Calculated properties

GGA-PBEsol predicts that neutral V_{Pb} (site 2 of 3) in monoclinic Sn2Pb3SeTe4 in Cm, #8 (calculated in a cell of 30 atoms) has a theoretical widest gap near the Fermi level of 0.457 eV and a theoretical gap between filled and empty levels of 0.000 eV. r2SCAN+D3(BJ)-ATM predicts that a neutral O vacancy (site 1 of 4) in Sr3Al2Hf3O12 in R3 (40-atom cell) has a theoretical widest gap near the Fermi level of 2.214 eV and a theoretical gap between filled and empty levels of 2.098 eV. r2SCAN+D3(BJ)-ATM predicts that tetragonal strontium aluminum oxide (Sr3Al2O6) in I4/mmm, #139 has a theoretical widest gap near the Fermi level of 2.670 eV and a theoretical gap between filled and empty levels of 2.670 eV. As measured, Sr3Al2O6 (Pa-3) has a band gap of 6.3 eV. r²SCAN gives neutral Te_{Ti} in a sheet of TiGeTe4 (calculated in a cell of 36 atoms) a theoretical widest gap near the Fermi level of 0.629 eV and a theoretical gap between filled and empty levels of 0.629 eV.